Computed values

crystal, space group, functional, remark, magnetization M [μB per atom]
Fe2SnS4, "I4, no. 79", r2SCAN, -, 0.00
LiMnCrSe2, "P-4m2, no. 115", r2SCAN, -, 0.00
Y3CoGe7, Amm2, r2SCAN, -, 0.00
CaCd2AsP, "P-3m1, no. 164", HSEsol, -, 0.00
zinc blende barium sulfide, -, r2SCAN+rVV10, -, 0.00
U2N3, P-3m1, r2SCAN, -, 0.60
Ba3NiO4, "I4/mmm, no. 139", r2SCAN+U, the magnetic order is undecided, 0.25
Sc2TiTaN5, "Cm, no. 8", PBEsol, -, 0.00